DFT results

NiAs-type NiBi (P63/mmc), (11-20) surface, 4.1 Å film | DFT (PBEsol) | theoretical energy gap: 0.00 eV [experimental value: bulk NiBi (B8_1, P63/mmc): band gap = 0 eV (a metal, no gap)]